Calculated properties

Compound & Symmetry & Case & Functional & Remark & Complex binding energy (energy released on pairing) for In_Hf⁰ + Lu_Hf⁰ ⇌ (In_Hf–Lu_Hf)⁰ [eV] \\
\hline
monoclinic HfO2 & P21/c & In on Hf's site next to Lu on Hf's site & HSE06 hybrid DFT & the host may rearrange around In_Hf–Lu_Hf(0) & 1.31 \\